1. vanadium iridium telluride V2IrTe6 (C2/m, No. 12), (010) surface, slab thickness = 5.9 Å: HSE calculated band gap Eg 0.00 eV
2. Mg3YCu8 intermetallic (Cm, No. 8), copper-site manganese (site 1 of 4), 1 in every 24 substituted: HSE12 D(E) averaged from about 0.4 eV below to about 0.4 eV above EF 0.358 states/eV per atom, near-EF spin polarization 0.86 %, net spin magnetization integrated over the cell 4.898 μB, maximum local spin moment 4.351 μB
3. SnGe4S3Te2 (R3m), (11-20) surface, 8.1 Å film: GGA-PBEsol surface formation energy 0.27 J m-2
4. TaFe intermetallic (Pm-3m, No. 221), (110) surface, slab thickness = 6.4 Å: DFT-LDA D(E) averaged from about 0.2 eV below to about 0.2 eV above EF 0.729 states/eV per atom, near-EF spin polarization 8.47 %, maximum local spin moment 0.315 μB
5. BaPdInSn2 (I4mm), (100) surface, 4.8 Å film: HSE calculated band gap Eg 0.00 eV
6. chalcopyrite ZnSnP2 (I-42d), Ti substituting for Zn, 1 in 8: SevenNet-l3i5 (machine-learned potential) substitution energy E_sub -0.97 eV
7. As2 Ge2 Sr1 (R-3m, No. 166), 2D sheet, 2L: rev-vdW-DF2 E_vac − E_VBM 4.25 eV
8. Br2 Pb3 S2(110) slab (C2/m, No. 12), slab thickness = 8.0 Å: HSE surface formation energy 0.19 J m-2
9. C1 Nb2 Si1(11-20) slab (P63/mmc, No. 194), slab thickness = 6.4 Å: GGA-PBEsol work function Φ 3.98 eV
10. AuAlS2 (P2/c), (110) surface, 9.4 Å film: HSE electron affinity χ 4.65 eV
11. Ag3SiTe4 (I-42m), (100) surface, 12.3 Å film: GGA-PBEsol E_vac − E_VBM 4.64 eV
12. cobalt rhodium arsenide CoRhAs2 (P21/m, No. 11), (010) surface, slab thickness = 5.3 Å: r2SCAN+rVV10 work function Φ 4.99 eV